DFT results

## amorphous In-Ga-Zn-O (In:Ga:Zn = 3:1:2), Ga atom (neighbours O at 1.80, 1.85 and 1.87 Å; nearest metal Zn at 2.78 Å; 1.67 Å from the defect) with the most spin in its sphere at an O vacancy (charge +1; the missing O was bonded to 2 In and 1 Ga; nearest metals Ga at 1.7 Å, In at 2.2 Å, In at 2.4 Å, Ga at 3.2 Å and Zn at 3.4 Å)
LAK on r²SCAN geometries results
remark: a learned potential made the glass; it may ionize in a larger cell; this form is never the stable one in HSE06
integrated s spin density within the atom's PAW sphere: 0.066 electrons
p-projected spin density integrated over the atomic PAW sphere: 0.088 electrons
d-orbital spin population in the atom's PAW sphere: 0.011 electrons

## AlH2F on the (111) surface of iridium
RPBE//rev-vdW-DF2 results
remark: the same calculation in rev-vdW-DF2 missed its lab check on binding energies; a bond is so stretched that an adsorbate may be little more than its pieces
harmonic ΔG_ads at 200 °C, 10 Pa: -2.15 eV
harmonic ΔG_ads at 300 °C, 10 Pa: -1.90 eV
harmonic ΔG_ads at 400 °C, 10 Pa: -1.65 eV

## Mo((CH3)3CN)2(N(CH3)2)2 adsorbed on Si-terminated Mo5Si3(110)
RPBE//rev-vdW-DF2 results
remark: the same calculation in rev-vdW-DF2 missed its lab check; some starts fell apart, so it may be short-lived
adsorption energy E_ads (negative = bound): 0.24 eV
formation energy relative to Mo(s), CH4(g), NH3(g) and H2(g): 13.23 eV

## gas-phase oxidative addition of H2 to MoCl4 to form MoH2Cl4
r²SCAN-D4//ωB97X-D3(BJ) results
remark: the same calculation in ωB97M-V missed its lab check on transition metals' reaction enthalpies
enthalpy change of the reaction at 298 K: 128.6 kJ mol⁻¹

## CH2CHCHCHO adsorbed on Rh(211)
rev-vdW-DF2 results
remark: this method missed its lab check
formation energy referenced to gas-phase CH4, H2O and H2: 2.55 eV

## polar orthorhombic (Pca21) Hf0.5Zr0.5O2 with Ba on 6.25% of the cation sites and compensating vacancies on 3.12% of the O sites, stress-free, one quasi-random Hf15Zr15Ba2O62 cell, uniform polarization reversal with oxygen crossing the cation planes, through Pbcm
r2SCAN meta-GGA results
remark: not checked against measurements
ferroelectric switching barrier: 133.8 meV per formula unit
reaction energy of polarization switching, E_final − E_initial, without dopant rearrangement: 0.2 meV per formula unit
ferroelectric polarization Ps along c, half of the total reversal 2P_s: 61.7 μC/cm²

## gas-phase abstraction Co(tmeda)Cl2 + CH3 → Co(tmeda)Cl + CH3Cl, tmeda: tetramethylethylenediamine
transition-state theory with Eckart tunneling on ωB97M-V//ωB97X-D3(BJ) results
remark: not checked against measurements
log10 of the high-pressure-limit rate constant (cm³ molecule⁻¹ s⁻¹) at 100 °C: -27.5
log10 of the high-pressure-limit rate constant (cm³ molecule⁻¹ s⁻¹) at 200 °C: -24.7
log10 of the high-pressure-limit rate constant (cm³ molecule⁻¹ s⁻¹) at 300 °C: -22.9
log10 of the high-pressure-limit rate constant (cm³ molecule⁻¹ s⁻¹) at 400 °C: -21.5

## intermetallic Au2Be (space group #139), r2SCAN-optimized geometry
PBEsol + Boltzmann transport with a constant relaxation time results
remark: the same calculation in r2SCAN missed its lab check on Hall coefficients for a constant mean free path; the mean Hall coefficient's sign depends on the scattering that is assumed
ordinary Hall effect (OHE) coefficient in a weak a-axis magnetic field at 295 K (negative for electrons): -0.454 ×10⁻¹⁰ m³/C
ordinary weak-field Hall coefficient at 295 K with the field along the c axis (negative for electron-like carriers): -0.027 ×10⁻¹⁰ m³/C
low-field ordinary Hall constant at 295 K, averaged over field directions (positive if hole-like): -0.311 ×10⁻¹⁰ m³/C